{"compound": "cubic NbCo2Ir", "space_group": "#225", "method": "WC", "density of states N(E) averaged over approximately EF ± 0.2 eV [states/eV per atom]": 2.221, "average Fermi velocity [10⁵ m/s]": 1.697, "DOS spin polarization near EF [%]": -56.22, "maximum atom-resolved spin moment [μB]": 1.113}
{"compound": "cubic NbNi5", "space_group": "#216", "system": "at 6 GPa", "method": "r2SCAN", "density of states N(E) averaged over approximately EF ± 0.2 eV [states/eV per atom]": 0.689}